orthorhombic RuCrTe3 (Pmn21) by r2SCAN+rVV10 => formation enthalpy -0.36 eV per atom
WCu3As4 (Cm) by r2SCAN+rVV10 => formation enthalpy 0.02 eV per atom